Calculated properties

monoclinic HfO2 (space group P21/c), interstitial F, net spin 1 μB at charge 0 and 0 μB at charge -1, in a metastable form at charge -1 by r²SCAN (remark: such barriers missed their lab check, and real ones can be far lower) -> classical barrier for electron capture at charge state 0 (configuration-coordinate diagram) 0.46 eV
β-Si3N4 (space group P63/m), C on N's site, on the N site with 3 Si neighbours at a mean 1.73 Å, net spin 0 μB at charge +1 and 1 μB at charge 0 by r²SCAN (remark: a lower electronic state was found; one vibration describes it poorly; such barriers missed their lab check, and real ones can be far lower) -> classical hole capture barrier at charge 0 from the configuration coordinate diagram 0.19 eV
hexagonal gallium nitride, platinum substitutional on gallium (PtGa), spin-polarized, total moment 2 μB at charge state -1 and 1 μB at charge state -2 by HISS (remark: the carrier changes its orbital on the way; such barriers missed their lab check, and real ones can be far lower) -> classical barrier for electron capture at charge state -1 (configuration-coordinate diagram) 0.02 eV, Marcus activation energy for electron capture by the defect in charge state -1 0.02 eV, nonradiative hole capture barrier in the Marcus approximation, charge state -2 before capture 2.15 eV
diamond cubic Si (space group Fd-3m), Sb on Si's site next to interstitial Cl, net spin 0 μB at charge +2 and 1 μB at charge +1 by HISS (remark: one charge is never the lowest (negative U); the pair isn't bound at some charges; such barriers missed their lab check, and real ones can be far lower) -> classical hole capture barrier at charge +1 from the configuration coordinate diagram 0.22 eV